DFT results

We ran HSE06 on r²SCAN geometries on a Ga atom (neighbours O at 1.84, 1.85 and 1.94 Å; H at 1.58 Å; nearest metal Ga at 3.02 Å; 1.58 Å from the defect) at an O vacancy holding one H (charge -1; as H on metal; the missing O was bonded to 2 Ga and 1 Zn; nearest metals Ga at 1.8 Å, Zn at 2.0 Å, Ga at 2.8 Å, Zn at 3.1 Å and Zn at 3.6 Å) in low-density non-crystalline InGaZnO4 (mass density 5.24 g/cm³) (remark: such values missed their lab check; a learned potential made the glass; it may ionize in a larger cell; metals trap two of the electrons, and in HSE06 such forms are almost never as stable as charge +1; the sign means little, as η is near 1) and found that its C_Q (e²qQ/h) of ⁷¹Ga is 19.2 MHz and its electric field gradient asymmetry parameter is 0.97.